HSE06+D3(BJ) run on S-vacancy–2H complex near the interface of an amorphous SiO2 overlayer on monolayer MoS2, 1.5 Å from interface 1 in monolayer MoS2 (remark: one site in one model; not checked against measurements) finished: binding energy (positive if bound) relative to 2 separate atoms of interstitial H 0.4 Å into the monolayer MoS2 (Fermi level at the VBM of monolayer MoS2) = 1.03 eV, binding energy (positive if bound) relative to 2 separate atoms of interstitial H 0.4 Å into the monolayer MoS2 (Fermi level at mid-gap of monolayer MoS2) = 2.03 eV